First-principles data

Hg3In (space group #21) by r2SCAN+rVV10 → magnetic moment per atom 0.00 μ_B/atom
RbCuMnTe2 (space group #119) by r2SCAN+rVV10 → magnetic moment per atom 0.00 μ_B/atom
LuTa3O9 (space group #11) by HSE06 → magnetic moment per atom 0.00 μ_B/atom
Ti2CoNi (space group P4/mmm) by r²SCAN → magnetic moment per atom 0.00 μ_B/atom
Zn2Sn3O8 (space group #12) by r²SCAN → magnetic moment per atom 0.00 μ_B/atom
Tb2SbSe (space group #59) by r2SCAN+rVV10 (remark: 4f moments left out) → magnetic moment per atom 0.00 μ_B/atom
Ga7Al24WN32 (space group #1) by r²SCAN (remark: the magnetic order is undecided) → magnetic moment per atom 0.05 μ_B/atom
Mg8Hg8Cd16TeSe31 (space group Cm) by HSEsol → magnetic moment per atom 0.00 μ_B/atom
TlRe6Se8Cl3 (space group #2) by r2SCAN+rVV10 → magnetic moment per atom 0.00 μ_B/atom
RbZn11 (space group I41/amd) by r²SCAN → magnetic moment per atom 0.00 μ_B/atom
AlGeSe (space group R-3m) by r²SCAN → magnetic moment per atom 0.00 μ_B/atom
orthorhombic dicesium molybdate by HSE06 → magnetic moment per atom 0.00 μ_B/atom
Cu16Zn7CrSn8Se24S8 (space group #1) by r²SCAN (remark: the magnetic order is undecided) → magnetic moment per atom 0.06 μ_B/atom
Y3Ni13B2 (space group #191) by r²SCAN (remark: the magnetic order is undecided) → magnetic moment per atom 0.00 μ_B/atom; vs expt.: Y3Ni13B2 (phase not stated): saturation moment per atom = 0.0139 μB (5 K, in 5 T, weak ferromagnetism)
B2 LuIr by r²SCAN → magnetic moment per atom 0.00 μ_B/atom
Ag2BeSiO4 (space group #82) by r²SCAN → magnetic moment per atom 0.00 μ_B/atom